DFT results

A (101) slab of Ge$_{2}$Si (space group No. 141) (3.9-Å-thick slab passivated with hydrogen) was studied in HSE06@PBE, where its theoretical band gap equals 2.74 eV.